Calculations on lanthanum lutetium oxide (Pnma) (under biaxial strain of +1% in the (001) plane) with DFT-r2SCAN yield an εs of 32.4. In experiments on unstrained LaLuO3 (perovskite, Pnma), the static permittivity is 22 (single crystal).
With PBEsol+D3(BJ)-ATM, we obtain for CsK2P (Fm-3m) an εs of 19.0.
Calculations on TlLiO₂ (P3m1) with DFT-PBEsol (remark: doubtful) yield an εs of 17.2.
Calculations on CsLuO2 (P63/mmc) with r2SCAN+D3(BJ)-ATM yield an εs of 16.3.
With DFT-r2SCAN, we obtain for WSrRa₂O₆ (C2/m) an εs of 26.9.
With DFT-r2SCAN, we obtain for KBrCl₂ (R3̄m) an εs of 6.1.
Calculations on WLu₅YO₁₂ (P1) with DFT-PBEsol yield an εs of 24.1.
Calculations on CaSrBa₂Te₄ (I4/mmm) with r2SCAN+D3(BJ) yield an εs of 14.0.
Calculations on TiLi₂N₂ (P3̄m1) with DFT-PBEsol yield an εs of 106.8.
With DFT-PBEsol, we obtain for zinc blende cadmium sulfide (remark: doubtful) an εs of 9.9. As measured, CdS (P63mc) has a static permittivity of 9.02 (300 K, for shear acoustic mode).
With DFT-r2SCAN, we obtain for ilmenite-type calcium metaplumbate (R3̄) an εs of 12.3.
With PBEsol+D3(BJ), we obtain for CaRaBaSeO₆ (F4̄3m) (lattice fixed to that of BaRaCaTeO₆) an εs of 20.9.
With DFT-PBEsol, we obtain for RhAg₂CsF₆ (R3̄) (uniaxially strained by -0.8% along [112̄0]) an εs of 7.0.
Calculations on CaZrSi2O7 (C2) with r2SCAN+D3(BJ) yield an εs of 10.8.
Calculations on Sc₃K₃TeSe₅ (Cm) with DFT-PBEsol yield an εs of 15.6.
With DFT-r2SCAN, we obtain for LaYMo2N6 (Pm) (+2.4% uniaxial strain along [001]) an εs of 24.4.